Computed values

gaseous HfCp2Br, name: bromobis(cyclopentadienyl)hafnium
functional: ωB97M-V//ωB97X-D3(BJ)
Hf 5d AO contribution to the ionized MO (vertical ionization): 70 %
Hf 6s AO contribution to the ionized MO (vertical ionization): 13 %
C 2p AO contribution to the ionized MO (vertical ionization): 12 %
proportion of the orbital losing an electron on vertical ionization that is not described by the free atoms' occupied shells: 5 %
r_rms (ionized orbital, vertical ionization): 1.7 Å

gaseous Hf(OH)3, name: trihydroxohafnium
functional: ωB97M-V//ωB97X-D3(BJ)
Hf 5d AO contribution to the ionized MO (vertical ionization): 52 %
Hf 6s AO contribution to the ionized MO (vertical ionization): 42 %
proportion of the orbital losing an electron on vertical ionization that is not described by the free atoms' occupied shells: 5 %
r_rms (ionized orbital, vertical ionization): 1.7 Å

gaseous HfCl2(OMe), name: dichloro(methoxo)hafnium
functional: ωB97M-V//ωB97X-D3(BJ)
Hf 5d AO contribution to the ionized MO (vertical ionization): 59 %
Hf 6s AO contribution to the ionized MO (vertical ionization): 34 %
proportion of the orbital losing an electron on vertical ionization that is not described by the free atoms' occupied shells: 7 %
r_rms (ionized orbital, vertical ionization): 1.6 Å

gaseous HfCl(NMe2)2, name: chlorobis(dimethylamido)hafnium
functional: ωB97M-V//ωB97X-D3(BJ)
Hf 5d AO contribution to the ionized MO (vertical ionization): 61 %
Hf 6s AO contribution to the ionized MO (vertical ionization): 33 %
proportion of the orbital losing an electron on vertical ionization that is not described by the free atoms' occupied shells: 5 %
r_rms (ionized orbital, vertical ionization): 1.7 Å

gaseous HfEt, name: ethylhafnium
functional: ωB97M-V//ωB97X-D3(BJ)
remark: spin-contaminated
Hf 5d AO contribution to the ionized MO (vertical ionization): 85 %
Hf 6s AO contribution to the ionized MO (vertical ionization): 6 %
proportion of the orbital losing an electron on vertical ionization that is not described by the free atoms' occupied shells: 9 %
r_rms (ionized orbital, vertical ionization): 1.5 Å

gaseous HfCl2(OiPr), name: dichloro(isopropoxo)hafnium
functional: ωB97M-V//ωB97X-D3(BJ)
Hf 5d AO contribution to the ionized MO (vertical ionization): 59 %
Hf 6s AO contribution to the ionized MO (vertical ionization): 34 %
proportion of the orbital losing an electron on vertical ionization that is not described by the free atoms' occupied shells: 7 %
r_rms (ionized orbital, vertical ionization): 1.6 Å

gaseous Hf(MeCp)2, name: bis(methylcyclopentadienyl)hafnium
functional: ωB97M-V//ωB97X-D3(BJ)
remark: a ground state's spin is unsure
Hf 5d AO contribution to the ionized MO (vertical ionization): 73 %
C 2p AO contribution to the ionized MO (vertical ionization): 19 %
proportion of the orbital losing an electron on vertical ionization that is not described by the free atoms' occupied shells: 5 %
r_rms (ionized orbital, vertical ionization): 1.8 Å

gaseous HfF2Cl, name: chlorodifluorohafnium
functional: ωB97M-V//ωB97X-D3(BJ)
Hf 5d AO contribution to the ionized MO (vertical ionization): 54 %
Hf 6s AO contribution to the ionized MO (vertical ionization): 39 %
proportion of the orbital losing an electron on vertical ionization that is not described by the free atoms' occupied shells: 7 %
r_rms (ionized orbital, vertical ionization): 1.6 Å

gaseous HfCl(OH)2, name: chlorodihydroxohafnium
functional: ωB97M-V//ωB97X-D3(BJ)
Hf 5d AO contribution to the ionized MO (vertical ionization): 56 %
Hf 6s AO contribution to the ionized MO (vertical ionization): 38 %
proportion of the orbital losing an electron on vertical ionization that is not described by the free atoms' occupied shells: 6 %
r_rms (ionized orbital, vertical ionization): 1.6 Å

gaseous Hf(NMe2)2(NEtMe), name: bis(dimethylamido)(ethylmethylamido)hafnium
functional: ωB97M-V//ωB97X-D3(BJ)
Hf 5d AO contribution to the ionized MO (vertical ionization): 53 %
Hf 6s AO contribution to the ionized MO (vertical ionization): 35 %
proportion of the orbital losing an electron on vertical ionization that is not described by the free atoms' occupied shells: 7 %
r_rms (ionized orbital, vertical ionization): 1.8 Å